DFT results

Rh2Zr3Sc2 (C2/m, No. 12) by r2SCAN => intraband plasma frequency 2.69 eV, rms band velocity at the Fermi level 2.35 ×10⁵ m/s, resistivity–mean free path product (ρλ) 17.5 ×10⁻¹⁶ Ω m², min. plasma freq. 2.18 eV, largest principal value of ω_p 3.02 eV, product of resistivity and electron mean free path along the most favourable axis 14.7 ×10⁻¹⁶ Ω m²
Ga3Ni2La (P6/mmm, No. 191) by r2SCAN => intraband plasma frequency 5.16 eV, rms band velocity at the Fermi level 5.54 ×10⁵ m/s, resistivity–mean free path product (ρλ) 11.0 ×10⁻¹⁶ Ω m², min. plasma freq. 4.86 eV, largest principal value of ω_p 5.30 eV, product of resistivity and electron mean free path along the most favourable axis 10.3 ×10⁻¹⁶ Ω m²
SnRh4Sb (Cmcm, No. 63) by r2SCAN => intraband plasma frequency 3.06 eV, rms band velocity at the Fermi level 2.81 ×10⁵ m/s, resistivity–mean free path product (ρλ) 17.2 ×10⁻¹⁶ Ω m², min. plasma freq. 2.27 eV, largest principal value of ω_p 3.66 eV, product of resistivity and electron mean free path along the most favourable axis 13.6 ×10⁻¹⁶ Ω m²
Zr3N2S (P63/mmc, No. 194) by r2SCAN => intraband plasma frequency 3.22 eV, rms band velocity at the Fermi level 4.67 ×10⁵ m/s, resistivity–mean free path product (ρλ) 24.3 ×10⁻¹⁶ Ω m², min. plasma freq. 3.09 eV, largest principal value of ω_p 3.47 eV, product of resistivity and electron mean free path along the most favourable axis 23.8 ×10⁻¹⁶ Ω m²
Fe6Ni5Pt (Cmmm) by r2SCAN => intraband plasma frequency 6.25 eV, rms band velocity at the Fermi level 5.34 ×10⁵ m/s, resistivity–mean free path product (ρλ) 8.26 ×10⁻¹⁶ Ω m², min. plasma freq. 6.08 eV, largest principal value of ω_p 6.52 eV, product of resistivity and electron mean free path along the most favourable axis 7.36 ×10⁻¹⁶ Ω m²
InPtPd14 (Amm2, No. 38) by r2SCAN => intraband plasma frequency 4.09 eV, rms band velocity at the Fermi level 2.73 ×10⁵ m/s, resistivity–mean free path product (ρλ) 10.2 ×10⁻¹⁶ Ω m², min. plasma freq. 3.25 eV, largest principal value of ω_p 4.46 eV, product of resistivity and electron mean free path along the most favourable axis 8.84 ×10⁻¹⁶ Ω m²
AuAgLa (P-6m2, No. 187) by r2SCAN => intraband plasma frequency 4.80 eV, rms band velocity at the Fermi level 5.51 ×10⁵ m/s, resistivity–mean free path product (ρλ) 12.8 ×10⁻¹⁶ Ω m², min. plasma freq. 4.01 eV, largest principal value of ω_p 5.15 eV, product of resistivity and electron mean free path along the most favourable axis 11.2 ×10⁻¹⁶ Ω m²
NiNb2S5 (Cmcm, No. 63) by r2SCAN+rVV10 => intraband plasma frequency 0.80 eV, rms band velocity at the Fermi level 1.78 ×10⁵ m/s, resistivity–mean free path product (ρλ) 158 ×10⁻¹⁶ Ω m², min. plasma freq. 0.14 eV, largest principal value of ω_p 1.28 eV, product of resistivity and electron mean free path along the most favourable axis 65.8 ×10⁻¹⁶ Ω m²
Bi2Zr (I4/mcm, No. 140) by r2SCAN+rVV10 => intraband plasma frequency 1.95 eV, rms band velocity at the Fermi level 4.43 ×10⁵ m/s, resistivity–mean free path product (ρλ) 59.8 ×10⁻¹⁶ Ω m², min. plasma freq. 1.73 eV, largest principal value of ω_p 2.33 eV, product of resistivity and electron mean free path along the most favourable axis 42.6 ×10⁻¹⁶ Ω m²
Ni5AgTe8 (F-43m, No. 216) by r2SCAN => intraband plasma frequency 3.37 eV, rms band velocity at the Fermi level 3.99 ×10⁵ m/s, resistivity–mean free path product (ρλ) 19.6 ×10⁻¹⁶ Ω m²
Ni2BaSi2 (P4/nmm, No. 129) by r2SCAN => intraband plasma frequency 4.60 eV, rms band velocity at the Fermi level 5.76 ×10⁵ m/s, resistivity–mean free path product (ρλ) 13.9 ×10⁻¹⁶ Ω m², min. plasma freq. 2.11 eV, largest principal value of ω_p 5.43 eV, product of resistivity and electron mean free path along the most favourable axis 10.0 ×10⁻¹⁶ Ω m²
ReCsH2Br8 (C2/m, No. 12) by r2SCAN+rVV10 => intraband plasma frequency 0.86 eV, rms band velocity at the Fermi level 1.79 ×10⁵ m/s, resistivity–mean free path product (ρλ) 130 ×10⁻¹⁶ Ω m², min. plasma freq. 0.36 eV, largest principal value of ω_p 1.13 eV, product of resistivity and electron mean free path along the most favourable axis 77.2 ×10⁻¹⁶ Ω m²